DFT results

CaLu2ZrCu4 in R-3m by PW91 -> computed bandgap energy 0.00 eV